DFT results

Crystal & Case & Functional & Remark & Result \\
\hline
CH2CHC adsorbed on the Rh(211) surface & - & rev-vdW-DF2 & - & shortest bond from adsorbate C to surface Rh 2.00 Å; longest C-C bond length within the adsorbate 1.45 Å; longest C-H bond length within the adsorbate 1.11 Å \\
the Ir adatom on fcc Ir(111) & in a larger cell of 150 sites, ideal cut & DFT (r2SCAN) & not checked against measurements; uses lower magnetic states in which it wasn't relaxed & formation energy (against the bulk) 1.83 eV \\